[r2SCAN] Pt3Bi2Se2 (space group C2/m), (010) surface (remark: on the PtBi2 side of (010), O next to Bi, H to Pt): barrier to splitting gaseous H2O in r2SCAN = 0.57 eV, barrier to splitting adsorbed H2O in r2SCAN = 0.82 eV, transition-state energy for splitting H2O in r2SCAN = 0.572 eV, energy of H2O's fragments side by side in r2SCAN = -0.14 eV
[r2SCAN] tetragonal Mn5B3(100) slab (space group I4/mcm, #140) (remark: on the MnB side of (100), with the saddle 0.44 eV below the gas): barrier to splitting gaseous H2O in r2SCAN = 0.00 eV
[the study of a molecule's splitting in DFT (r²SCAN, on a path from the gas that only a learned potential relaxed)] tetragonal TiIn(101) slab (space group P4/mmm, #123) (remark: on (101)): barrier to splitting gaseous H2O in r2SCAN = 0.00 eV
[r2SCAN] cubic Ta3In(211) slab (space group Pm-3n, #223) (remark: on (211), with the saddle 0.81 eV below the gas): barrier to splitting gaseous H2O in r2SCAN = 0.00 eV
[r2SCAN] cubic Nb6OsAl(100) slab (space group Pm-3, #200) (remark: on the Nb2Al side of (100), with the saddle 0.69 eV below the gas): barrier to splitting gaseous H2O in r2SCAN = 0.00 eV
[r2SCAN] tetragonal MnGa2(001) slab (space group P4/mmm, #123) (remark: on (001), next to Ga): barrier to splitting gaseous H2O in r2SCAN = 0.29 eV, barrier to splitting adsorbed H2O in r2SCAN = 0.65 eV, transition-state energy for splitting H2O in r2SCAN = 0.286 eV, energy of H2O's fragments side by side in r2SCAN = -0.79 eV
[r2SCAN] tetragonal HfTiCu(001) slab (space group P4/nmm, #129) (remark: on the Ti side of (001), with the saddle 0.66 eV below the gas): barrier to splitting gaseous H2O in r2SCAN = 0.00 eV
[r2SCAN] hcp Sc(10-10) slab (remark: on (10−10), with the saddle 0.98 eV below the gas): barrier to splitting gaseous H2O in r2SCAN = 0.00 eV
[r2SCAN] ZrGa2-type TiAl2(131) slab (remark: on (131), with the saddle 0.27 eV below the gas): barrier to splitting gaseous H2O in r2SCAN = 0.00 eV
[r2SCAN] Hf5N2 (space group C2/c), (510) surface (remark: on (510)): barrier to splitting gaseous H2O in r2SCAN = 0.00 eV